| compound | space group | case | method | remark | result |
|---|---|---|---|---|---|
| Mn3Co2PtNi2 | Fmmm, no. 69 | - | PBEsol+DMFT | - | largest lasting moment of a d shell in the paramagnet 3.185 μB; largest instantaneous moment of a d shell 3.428 μB |
| Gd3TiO | P-4m2, no. 115 | - | PBEsol | doubtful | bulk modulus 76 GPa |
| CaAg6Sb2 | P4/mmm, no. 123 | - | HSE06 | doubtful | shear modulus (Hill average) 16.25 GPa; Young's modulus (Hill average) 44.65 GPa; elastic constant C11 79.71 GPa; elastic constant C33 98.42 GPa; Poisson's ratio (Hill average) 0.374; longitudinal speed of sound in a polycrystal 3.212 km/s |
| HfZrTi2O8 | Cm, no. 8 | -0.8% biaxial strain in the (001) plane | HSE06 | - | calculated smallest direct gap 4.543 eV |
| MgCu2GeTe4 | Pmm2, no. 25 | - | PBEsol+D3(BJ) | doubtful: it includes the strain energy of another functional's geometry | energy relative to the I-42m order 21.06 meV/atom |
| Mg3MnN2O | P4/mmm, no. 123 | - | TM | - | magnetic moment 0.42 μB/atom |
| Mg2HfTiN4 | P-1, no. 2 | P-1 order | r2SCAN+rVV10 | doubtful: the cells may differ in a second way, such as a distortion that only some of them made, so their differences needn't come from the stated change | calculated band gap 1.01 eV |
| Mg3HgZnTe5 | R3m, no. 160 | - | r2SCAN | - | formation energy -0.77 eV/atom |
| Hf2TaVGe2 | Immm, no. 71 | - | PBEsol | without LO-TO splitting | highest zone-center phonon 312 cm-1 |
| Sc3Hf2ZrRu3Ir3 | Imm2, no. 44 | -1.5% biaxial strain in the (010) plane | PBEsol | - | calculated band gap 0.00 eV |
| Sc3HfCd4 | P4/mmm | - | r2SCAN | - | elastic constant C33 98.48 GPa; elastic constant C44 67.15 GPa; Poisson's ratio (Hill average) 0.310 |
| Zr6Co4AgAu | I4/mmm | +1% uniaxial strain along [001], other dimensions held | PBEsol | - | density of states within about 0.4 eV of the Fermi level 1.124 states/eV per atom; energy relative to the unstrained cell 0.997 meV/atom; uniaxial stress, positive in tension 1.913 GPa |
| Zr4Pt2NiPd | P1, no. 1 | P1 order with 67% unlike pairs | HSE06 | doubtful: it includes the strain energy of another functional's geometry | formation energy -0.94 eV/atom |
| ZrS2O6 | P-3m1, no. 164 | - | r2SCAN+D3(BJ) | - | onset of strong absorption (10 per μm) 4.809 eV; reflectance at 589 nm 9.945 %; refractive index at 589 nm 1.921; extinction coefficient at 589 nm 0.000; refractive index at 193 nm 2.081; extinction coefficient at 193 nm 1.238 |
| Al5N2P2Bi | I-4m2, no. 119 | - | vdW-DF3-opt1 | doubtful | density of states within about 0.2 eV of the Fermi level 0.275 states/eV per atom |
| CoCuInSb | P2/m | - | WC | - | density of states within about 0.2 eV of the Fermi level 0.546 states/eV per atom |